First-principles data

Compound  Space group  System  Method  Calculated band gap [eV]
NbRuRhGa  F-43m, cubic  -  PBEsol+DMFT  0.0
Sn2Se  P63/mmc, hexagonal  -  HSE06  0.0
WMoSe3Te  P3m1  -  LDA  0.6
CsRbTe  P4/nmm, tetragonal  -1.5% (001) biaxial strain  DD-RSH-CAM  3.7